Calculations on the neutral N_i defect in Ga2Al2N3As (Cm) (32-site supercell) with DFT (PBE) yield a largest shift of a host atom of 0.692 Å.

With r2SCAN meta-GGA, we obtain for a (001) slab of TiSiO4 (P2/c) (d_slab = 8.9 Å) an ionization energy of 6.21 eV.